Simulation summary

Calculations on Li4ScOsO6 (space group C2) with DFT (r2SCAN) yield an elastic constant C11 of 232 GPa, an elastic constant C12 of 61.5 GPa, an elastic constant C13 of 38.7 GPa, an elastic constant C22 of 224 GPa, an elastic constant C23 of 34.6 GPa and an elastic constant C33 of 189 GPa.
With r2SCAN+rVV10, we obtain for BaCaCuTe3 (space group #63) an Im ε_inter at ħω = 3 eV of 1.3 and an Im ε_inter at ħω = 5 eV of 7.9.
Calculations on GdF3 (space group Pnma) with DFT (r2SCAN) yield a mean atoms-in-molecules (AIM) basin volume for Gd of 13.4 Å3 and a mean atoms-in-molecules (AIM) basin volume for F of 12.3 Å3.
Calculations on Tl2Cr2TeSe6 (space group #12) with r2SCAN+rVV10 shifted to the HSE06 gap yield a computed energy difference ΔE (absorption onset minus band gap) of 0.28 eV, a direct-transition absorption onset at α = 10 × 10⁴ cm⁻¹ of 1.20 eV, an absorption coefficient at 589 nm from direct transitions of 25 per μm and a limiting efficiency of a 0.5-micrometre-thick solar cell based on the direct absorption spectrum of 17.7 %.
Calculations on Ba(SH)I (space group #186) with hybrid DFT (HSE06) yield a computed VBM–CBM gap of 4.83 eV.
With DFT (r2SCAN), we obtain for TaW7 (space group #229) a L* value of 79, an a* of 2, a color parameter b* of 2 and a CIELAB chroma C* of 3.
With DFT (r2SCAN), we obtain for ZrSn3 (space group Cmcm) a worst-axis ρ0λ of 47.1 ×10⁻¹⁶ Ω m².
Calculations on MnTaTe5 (space group #63) with r2SCAN+rVV10 yield a number of 3d electrons per manganese atom in filled states of 5.5, a barycentre of the filled part of the Mn 3d band referenced to the Fermi energy of -3.34 eV, a number of 5d electrons per tantalum atom in filled states of 4.0, a barycentre of the filled part of the Ta 5d band referenced to the Fermi energy of -2.87 eV, a number of 5s electrons per tellurium atom in filled states of 1.9 and a barycentre of the filled part of the Te 5s band referenced to the Fermi energy of -11.43 eV.
With r2SCAN+rVV10, we obtain for AgAuSn2Se4 (space group #42) a mean Bader charge on silver atoms of 0.34 e, a mean Bader charge on gold atoms of 0.05 e, a mean Bader charge on tin atoms of 1.04 e and a mean Bader charge on selenium atoms of -0.62 e.
With DFT (r2SCAN), we obtain for UAsP (space group #129) a net magnetic moment μ of 0.00 Bohr magnetons per atom.
Calculations on Ni6Sb2P (space group P-62m) with DFT (r2SCAN) yield an unscreened Drude plasma frequency ħω_p of 4.09 eV, a lowest unscreened intraband plasma energy over electric-field directions of 4.02 eV, a lowest plasmon energy of 18.54 eV, a −Re(ε)/Im(ε) at a wavelength of 633 nm of 0.17, a solar absorptance at zero transmittance of 41 % and a VLT (10 nm film) of 23 %.
With DFT (r2SCAN), we obtain for TaMn4Ni15 (space group #123) a Drude plasma frequency of 3.13 eV, an rms electron group velocity at EF of 3.03 ×10⁵ m/s, an interconnect figure of merit ρλ of 18.8 ×10⁻¹⁶ Ω m², a smallest intraband plasma frequency of 2.38 eV, a ħω_p (max) of 3.44 eV and a ρλ product along the best axis of 15.6 ×10⁻¹⁶ Ω m².
Calculations on CuGaAl4 (space group C2/m) with DFT (r2SCAN) yield a mean atoms-in-molecules (AIM) basin volume for Cu of 15.8 Å3, a mean atoms-in-molecules (AIM) basin volume for Ga of 18.4 Å3 and a mean atoms-in-molecules (AIM) basin volume for Al of 14.2 Å3.
With DFT (r2SCAN), we obtain for Ti3PdO (space group Pm-3m) a number of 3d electrons per titanium atom in filled states of 2.8, a barycentre of the filled part of the Ti 3d band referenced to the Fermi energy of -1.80 eV, a number of 4d electrons per palladium atom in filled states of 9.2, a barycentre of the filled part of the Pd 4d band referenced to the Fermi energy of -3.61 eV, a number of 2p electrons per oxygen atom in filled states of 4.9 and a barycentre of the filled part of the O 2p band referenced to the Fermi energy of -8.10 eV.
With DFT (r2SCAN), we obtain for Li2MnTi2S6 (space group #12) a Mn local moment of 4.16 μ_B and a Ti local moment of 0.16 μ_B.
Calculations on Co2NbSn (space group #225) with DFT (r2SCAN) yield an unscreened Drude plasma frequency ħω_p of 3.31 eV, a lowest plasmon energy of 18.28 eV, a solar absorptance at zero transmittance of 50 %, a VLT (10 nm film) of 10 % and a mean interband ε″ (800–2500 nm) of 8.4.